Calculated properties

monoclinic ZrO2 in P21/c, Ti on Zr's site next to Y on Zr's site, charge 0, spin 1/2, about C1 symmetry, nucleus: Ti with 6 O at 1.85 to 2.14 Å, part of the defect, 2.85 Å from the atom with the most spin by DD-PBE0 on HSE06 geometries (remark: a lower, rearranged state exists) => Voronoi atomic spin population ρ -0.019 electrons
ZrSiO4 in I41/amd, tetragonal, selenium dopant on an oxygen site (Se_O) by DD-RSH-CAM => transition level (4+/3+) above Ev 3.11 eV, transition level (4+/3+) below Ec 4.89 eV, transition level (3+/0) above Ev 3.12 eV, transition level (3+/0) below Ec 4.88 eV